Simulation summary

When dissociative ionization of gaseous GeI2 into GeI + I⁺ + 2 e⁻ by electron impact is calculated with r2SCAN-D4//ωB97X-D3(BJ) (remark: not checked against measurements), the thermochemical threshold energy at 0 K is 13.11 eV.

When a Ta_B center in zinc-blende boron nitride (charge state +2, free-carrier scattering neglected) is calculated with PBEsol (partly with r2SCAN force constants) + T-matrix and Boltzmann transport (remark: the same calculation in r2SCAN missed its lab check on dopants that give free carriers; the defect's scattering is probably a little low; from a small supercell, whose images affect the defect strongly), the threshold defect concentration (lowering the lattice thermal conductivity at 300 K by 10%) is 2.3e+18 cm⁻³ and the threshold defect concentration (lowering the lattice thermal conductivity at 300 K by 50%) is 3.3e+19 cm⁻³.